[PBEsol] KCuF3 (Pm-3m), Cl substituting for F, 4.17% Cl: near-Fermi-level density of states (DOS, window half-width ≈ 0.4 eV) = 0.328 states/eV per atom
[r2SCAN] Ti5Ga2N3 (R-3m): near-Fermi-level density of states (DOS, window half-width ≈ 0.4 eV) = 0.446 states/eV per atom
[HSE06+D3(BJ)] Ti2Sn2SSe7 (P1, #1), neutral V_Sn (next to 6 Se), simulation box of 36 atoms (remark: doubtful: the average over energy may be far from the value at the Fermi level itself, and can even change the other way): near-Fermi-level density of states (DOS, window half-width ≈ 0.4 eV) = 0.091 states/eV per atom
[r2SCAN+rVV10] Fe3As (Pm-3n, #223): near-Fermi-level density of states (DOS, window half-width ≈ 0.4 eV) = 0.545 states/eV per atom, near-E_F spin polarization = -34.67 %, largest local magnetic moment (spin contribution) = 2.755 Bohr magnetons
[r2SCAN] Ta5V2C7 (R-3m, #166), W_Ta (site 3 of 3), doped with 20% tungsten: near-Fermi-level density of states (DOS, window half-width ≈ 0.4 eV) = 0.413 states/eV per atom
[r2SCAN] LaPt2Zn2 (I4/mmm): near-Fermi-level density of states (DOS, window half-width ≈ 0.4 eV) = 0.426 states/eV per atom
[optB88-vdW] silver antimony ditelluride (AgSbTe2) (P-3m1, #164), neutral Te_Ag (site 1 of 2), simulation box of 36 atoms: near-Fermi-level density of states (DOS, window half-width ≈ 0.4 eV) = 0.484 states/eV per atom
[r2SCAN+SOC] BaAuZn2Si (I4mm, #107), Al_Zn, 1 out of 10: near-Fermi-level density of states (DOS, window half-width ≈ 0.4 eV) = 0.358 states/eV per atom